crystal, space group, system, functional, remark, result
Si(001)–SiO2 interface model 3, -, Si atom (bonded to 2 O at 1.63 to 1.64 Å and 2 Si at 2.28 to 2.33 Å; 1.8 Å from the defect's centre; 0.8 Å into the Si from the interface) at a regular Si-Si bond with added H (charge +1; 1.1 Å into the Si from the interface) in a stack, HSE06 ΔSCF, "atoms' shifts narrowly missed their lab check; one small model of the interface; the named bond stays whole, and another breaks; the frozen core made Si's shifts 12% too large in test molecules", Si 2p binding energy shift with respect to the same atom without the defect 0.49 eV
nitrided SiO2 film on a 4H-SiC(11-20) substrate, -, "Si atom (bonded to 1 H at 1.48 Å, 1 N at 1.77 Å and 2 C at 1.89 to 1.90 Å; 0.7 Å into the 4H-SiC from the interface) in a stack", HSE06 ΔSCF, atoms' shifts narrowly missed their lab check; one small model of the interface; the frozen core made Si's shifts 12% too large in test molecules, "Si 2p core-electron binding energy shift (ΔCEBE), with the 4H-SiC interior average set to zero 0.42 eV"
diamond cubic Si, Fd-3m, "C on Si's site next to interstitial F, charge +1, atom: Si with 1 F at 1.74 Å, 1 C at 1.93 Å and 2 Si at 2.38 Å, 1.7 Å from the defect", HSE06 ΔSCF on r2SCAN geometries, such values missed their lab check; one k-point can split like atoms by about 0.3 eV; the frozen core may make Si's shifts 10 to 20% too large, "EB(Si 2p) − EB(Si 2p, perfect crystal) 2.29 eV"
β-silicon nitride, -, "zinc dopant on a silicon site, charge -2, atom: Si with 4 N at 1.65 to 1.75 Å, 2.9 Å from the defect", HSE06 ΔSCF on r2SCAN geometries, such values missed their lab check; the frozen core may make Si's shifts 10 to 20% too large, "EB(Si 2p) − EB(Si 2p, perfect crystal) -1.48 eV"
SiO2/Si3N4, -, Si atom (bonded to 3 O at 1.61 to 1.63 Å and 1 N at 1.71 Å; 2.5 Å into the amorphous SiO2 from the interface) in a stack, PBEsol ΔSCF on HSE06 geometries, atoms' shifts narrowly missed their lab check; one small model of the interface; the frozen core made Si's shifts 12% too large in test molecules; includes this model's interface dipole, "Si 2p BE shift (reference: mean peak position inside the amorphous Si3N4 film) 1.23 eV; Si 2p binding-energy shift in the initial-state approximation, referenced to the mean line inside the amorphous Si3N4 layer 0.49 eV; electronic relaxation contribution to the Si 2p BE shift from the average over interior silicon atoms of the amorphous Si3N4 0.74 eV"
alpha-quartz SiO2, P3221, "interstitial N, charge -1, atom: Si with 3 O at 1.62 to 1.63 Å and 1 N at 1.70 Å, 1.7 Å from the defect", r2SCAN ΔSCF, such values missed their lab check; the frozen core may make Si's shifts 10 to 20% too large, "EB(Si 2p) − EB(Si 2p, perfect crystal) -1.35 eV; Si 2p initial-state CLS vs. defect-free bulk -1.12 eV; core-hole screening component of the silicon 2p XPS chemical shift vs. the defect-free crystal -0.23 eV"
SiO2/Si0.5Ge0.5(001) system with the in-plane lattice parameter fixed to that of Si, -, Si atom (bonded to 4 O at 1.59 to 1.61 Å; 6.1 Å into the amorphous SiO2 from the interface) in a stack, PBEsol ΔSCF on HSE06 geometries, atoms' shifts narrowly missed their lab check; one small model of the interface; the alloy is an ordered stand-in; the frozen core made Si's shifts 12% too large in test molecules; includes this model's interface dipole, Si 2p chemical shift from the average binding energy in the bulk-like region of the Si0.5Ge0.5 3.79 eV; initial-state contribution to the Si 2p core-level shift relative to the mean line inside the Si0.5Ge0.5 1.29 eV; core-hole screening contribution to the Si 2p shift with respect to the average line in the interior of the Si0.5Ge0.5 2.50 eV
Si4O5N2 on (001) silicon, -, Si atom (bonded to 2 O at 1.62 to 1.66 Å and 2 Si at 2.43 to 2.48 Å; 4.4 Å from the defect's centre; 0.5 Å into the Si from the interface) at interstitial H (charge +1; 0.9 Å into the Si from the interface) in a stack, PBEsol ΔSCF on HSE06 geometries, atoms' shifts narrowly missed their lab check; one small model of the interface; the frozen core made Si's shifts 12% too large in test molecules, Si 2p binding energy shift with respect to the same atom without the defect 0.22 eV; Si 2p initial-state shift referenced to the same atom without the defect 0.27 eV; core-hole screening contribution to the Si 2p shift with respect to the same atom in the absence of the defect -0.05 eV
HfO2/SiO2 on Si(001), -, Si atom (bonded to 2 O at 1.64 to 1.66 Å and 2 Si at 2.30 to 2.33 Å; bonded to the added O; 0.7 Å into the Si from the Si/SiO2 interface at the channel's upper face) at a Si dangling bond (backed by two Si and one O) with added OH (charge 0; 0.2 Å into the amorphous SiO2 from the Si/SiO2 interface at the channel's upper face) in a stack, r2SCAN ΔSCF on HSE06 geometries, atoms' shifts narrowly missed their lab check; one small model of the interface; the frozen core made Si's shifts 12% too large in test molecules, Si 2p binding energy shift with respect to the same atom without the defect 0.51 eV
4H-silicon carbide, P63mc, "carbon-site vacancy next to an interstitial hydrogen atom, 4H polytype, charge -1, on the C site with 4 Si at 1.89 Å, atom: Si with 1 H at 1.64 Å and 3 C at 1.90 to 1.92 Å, 1.6 Å from the defect", HSE06 ΔSCF on r2SCAN geometries, such values missed their lab check; the frozen core may make Si's shifts 10 to 20% too large, Si 2p binding energy shift with respect to the corresponding site in the pristine bulk -1.49 eV; Si 2p XPS chemical shift vs. the mean of all silicon sites in the defect-free crystal -1.47 eV
zinc-blende SiGe, -, "phosphorus dopant on a silicon site, an ordered alloy, charge +1, atom: Si with 4 Ge at 2.40 to 2.41 Å, 3.9 Å from the defect", r2SCAN ΔSCF, "such values missed their lab check; metastable, as the same atoms form a lower defect; one k-point can split like atoms by about 0.3 eV; the frozen core may make Si's shifts 10 to 20% too large", "EB(Si 2p) − EB(Si 2p, perfect crystal) 0.29 eV; Si 2p initial-state CLS vs. defect-free bulk 0.29 eV; core-hole screening component of the silicon 2p XPS chemical shift vs. the defect-free crystal 0.00 eV"